Compound & Symmetry & System & Method & Hole mass (harmonic mean over directions) [m_e] \\
\hline
β-trisilicon tetranitride & - & -1.5% uniaxial strain along [0001] & LDA & 0.999 \\
In$_2$SSe & P$\bar{3}$m1, #164 & - & LAK & 0.320 \\